We ran harmonic transition-state theory on r²SCAN+rVV10//rev-vdW-DF2 on the loss of one H atom from adsorbed AlH2 to the Al/Ru-terminated RuAl(110) surface, leaving AlH* and H* (remark: the same calculation in rev-vdW-DF2 missed its lab check on barriers; the slab's lower magnetic state isn't used) and found that its log10 of the forward rate constant in s⁻¹ at 200 °C is 12.8, its log10 of the forward rate constant in s⁻¹ at 300 °C is 12.9, its log10 of the forward rate constant in s⁻¹ at 400 °C is 13.0 and its log10(k_rev/s⁻¹) at 300 °C, per site at unit coverages is 11.4.